{"formula": "In₃Al₄P₆As", "sg": "Cm", "xc": "LC-ωPBE+SOC", "theoretical width of the largest electronic gap close to E_F [eV]": 6.334, "theoretical energy separation between the highest filled and lowest empty states [eV]": 6.334}
{"formula": "ScGeSb₃Te₇", "sg": "P3m1", "case": "Bi substitutional on Te (site 6 of 7), 1 in every 28 substituted", "xc": "rVV10", "theoretical width of the largest electronic gap close to E_F [eV]": 0.259, "theoretical energy separation between the highest filled and lowest empty states [eV]": 0.000}
{"formula": "2H-CuAlO2", "sg": "P63/mmc", "case": "B substituting for Cu, 1 in 8", "xc": "HSE06 hybrid DFT", "theoretical width of the largest electronic gap close to E_F [eV]": 2.039, "theoretical energy separation between the highest filled and lowest empty states [eV]": 2.039}
{"formula": "BaH₂O₇Cl₂", "sg": "C2/c", "case": "Se substitutional on Cl, 1 in every 4 substituted", "xc": "DD-PBE0", "theoretical width of the largest electronic gap close to E_F [eV]": 4.778, "theoretical energy separation between the highest filled and lowest empty states [eV]": 4.480, "net spin magnetic moment per cell [μB]": 1, "largest on-site spin moment [μB]": 0.218}
{"formula": "Ga₆Al₂P₇Sb", "sg": "P1", "case": "Mg substitutional on Al (next to 2 P and 2 Sb), 1 in every 4 substituted", "xc": "HSE06 hybrid DFT", "remark": "doubtful", "theoretical width of the largest electronic gap close to E_F [eV]": 0.526}
{"formula": "CsLa₂CuSe₄", "sg": "Cmcm", "xc": "HSE06 hybrid DFT", "theoretical width of the largest electronic gap close to E_F [eV]": 1.826, "theoretical energy separation between the highest filled and lowest empty states [eV]": 1.826}
{"formula": "Cd2Sn3ZnO6", "sg": "Cm", "case": "neutral Cd-on-Sn antisite (site 3 of 3), 24-atom cell", "xc": "r2SCAN0", "remark": "doubtful", "theoretical width of the largest electronic gap close to E_F [eV]": 1.255}
{"formula": "In₃GaAl₃N₇", "sg": "Cm", "xc": "HSE06 hybrid DFT", "theoretical width of the largest electronic gap close to E_F [eV]": 2.115, "theoretical energy separation between the highest filled and lowest empty states [eV]": 2.115}
{"formula": "Na₂MnSnSe₄", "sg": "I4̄", "case": "Cr substitutional on Mn, 1 in every 4 substituted", "xc": "HSE06 hybrid DFT", "theoretical width of the largest electronic gap close to E_F [eV]": 2.260, "theoretical energy separation between the highest filled and lowest empty states [eV]": 2.260, "net spin magnetic moment per cell [μB]": 1, "largest on-site spin moment [μB]": 4.572}
{"formula": "GeSi₅C₅Sn", "sg": "P3", "xc": "CAM-B3LYP", "theoretical width of the largest electronic gap close to E_F [eV]": 5.516, "theoretical energy separation between the highest filled and lowest empty states [eV]": 5.516}
{"formula": "HfTiSi₂O₈", "sg": "Cm", "case": "neutral O vacancy (site 2 of 8), periodic cell with 36 atoms", "xc": "DFT (PBEsol)", "remark": "doubtful: the cell isn't fully relaxed", "theoretical width of the largest electronic gap close to E_F [eV]": 2.360, "theoretical energy separation between the highest filled and lowest empty states [eV]": 0.000}
{"formula": "Mg2SiO4", "sg": "Cmc21", "case": "Ga substituting for Mg (6-fold site), 1 in 12", "xc": "HSE06 hybrid DFT", "theoretical width of the largest electronic gap close to E_F [eV]": 4.014, "theoretical energy separation between the highest filled and lowest empty states [eV]": 1.123, "net spin magnetic moment per cell [μB]": 1, "largest on-site spin moment [μB]": 0.241, "measured": "undoped Mg2SiO4 (forsterite, Pnma): band gap 7.8 eV"}
{"formula": "zinc-blende AlAs", "sg": "F-43m", "xc": "MS2", "theoretical width of the largest electronic gap close to E_F [eV]": 1.795, "theoretical energy separation between the highest filled and lowest empty states [eV]": 1.795, "measured": "band gap 2.13 eV (zincblende, 300 K)"}
{"formula": "chalcopyrite zinc silicon nitride", "case": "Li substitutional on Zn, 1 in every 8 substituted", "xc": "HSE06 hybrid DFT", "theoretical width of the largest electronic gap close to E_F [eV]": 4.122, "theoretical energy separation between the highest filled and lowest empty states [eV]": 0.000, "net spin magnetic moment per cell [μB]": 1, "largest on-site spin moment [μB]": 0.170}
{"formula": "Te₄O₉", "sg": "R3̄", "case": "Ge substitutional on Te (6-fold site), 1 in every 8 substituted", "xc": "r2SCAN meta-GGA", "theoretical width of the largest electronic gap close to E_F [eV]": 2.526, "theoretical energy separation between the highest filled and lowest empty states [eV]": 0.000}
{"formula": "ScIn₆AlN₈", "sg": "C2/m", "case": "Cd substitutional on In (site 2 of 3), 1 in every 12 substituted", "xc": "HSE06 hybrid DFT", "theoretical width of the largest electronic gap close to E_F [eV]": 1.109, "theoretical energy separation between the highest filled and lowest empty states [eV]": 0.000, "largest on-site spin moment [μB]": 0.138}